DFT results

α-cristobalite SiO2(101) with single silanols (one OH per surface Si) at 4.9 per nm², reaction O-H* + CrCp2 → O-Cr(C5H5)* + CpH (first ligand exchange), periodic surface cell, 1.63 nm² by RPBE//r²SCAN+rVV10 (remark: r2SCAN+rVV10 missed its lab check on barriers; a spin crossing wasn't calculated) => activation barrier relative to the adsorbed state 1.19 eV, transition state energy with respect to the isolated reactants 1.41 eV, activation energy of the reverse reaction starting from the adsorbed products 0.70 eV
V(N(CH3)2)4 + SiH4 → V(N(CH3)2)3(SiH3) + HN(CH3)2 (silylation, gas phase) by ωB97X-D3(BJ) => V-Si distance (new bond, first product) 2.49 Å, Mayer bond order of the first product's new vanadium–silicon bond 0.87, Hirshfeld atomic charge of vanadium in product 1 0.33 e, r(H–N) for the bond formed in the second product 1.01 Å, Mayer bond index for the H-N bond formed in the second product 0.98
reactant complex of the gas-phase protolysis Al(CH3CH(CH3)O)(CH3)2 + CH3CH2OH → Al(CH3CH2O)(CH3)2 + CH3CH(CH3)OH, in the singlet electronic state by PW6B95-D3(BJ)//ωB97X-D3(BJ) (remark: not checked against measurements) => H(298 K) − ΣH(free reactants, 298 K) -84.5 kJ mol⁻¹
single Cr adatom at an A step (with a square microfacet) of Cu(111) by transition-state theory on PBEsol with r²SCAN+rVV10's prefactor (remark: the same calculation in r2SCAN+rVV10 missed its lab check on barriers; only a scale, as the barrier is under 3 kT) => rate constant k(25 °C) per path for terrace hops 2.6e+11 s⁻¹, rate constant k(100 °C) per path for terrace hops 3.6e+11 s⁻¹, rate constant k(250 °C) per path for terrace hops 5.1e+11 s⁻¹, rate constant k(400 °C) per path for terrace hops 6.2e+11 s⁻¹
monoclinic ZrO2 in P21/c, Ca on Zr's site next to N on O's site, charge +2, spin 1/2, on the O site with 3 Zr at a mean 2.09 Å, about C1 symmetry, nucleus: O with 1 N at 1.33 Å, 2 Zr at 2.22 to 2.49 Å and 1 Ca at 2.30 Å, 1.33 Å from the atom with the most spin by HSE => ¹⁷O principal hyperfine coupling constant (smallest in magnitude) 12.4 MHz, ¹⁷O HFC principal value A_ii (second largest in magnitude) 15.1 MHz, ¹⁷O A-tensor eigenvalue of largest magnitude -84.6 MHz, core contribution to the ¹⁷O Fermi contact term 25.1 MHz
the reaction CH3CH2I* → C2H5* + I* on Rh(111) precovered with 3.0 CH2CHCH2 per nm², 1.01 nm² cell by r²SCAN+rVV10//rev-vdW-DF2 (remark: the same calculation in rev-vdW-DF2 missed its lab check on clean surfaces' barriers; any barrier to entering the layer is left out; the slab's lower magnetic state isn't used) => transition-state energy relative to the gas-phase reactant -0.76 eV
diamond cubic Si in Fd-3m, Bi on Si's site next to interstitial C, net spin 0 μB at charge +1 and 1 μB at charge 0, in a metastable form at charge 0 by HSE (remark: such values missed their lab check) => structural relaxation energy of the q = +1 state from the atomic positions of the q = 0 state 0.15 eV, Huang–Rhys factor in charge state +1, starting from the geometry of charge state 0 6.9, effective phonon energy at charge +1, +1/0 configuration coordinate 21 meV, structural relaxation energy of the q = 0 state from the atomic positions of the q = +1 state 0.11 eV, Huang–Rhys factor in charge state 0, starting from the geometry of charge state +1 5.0, effective phonon energy at charge 0, +1/0 configuration coordinate 21 meV
reaction Hf(Cp)* → Hf* + (Cp)* on Si-terminated HfSi(210) (axes b < c < a) by r²SCAN+rVV10//rev-vdW-DF2 (remark: the same calculation in rev-vdW-DF2 missed its lab check; a much lower path may exist) => activation energy from the adsorbed reactant 2.36 eV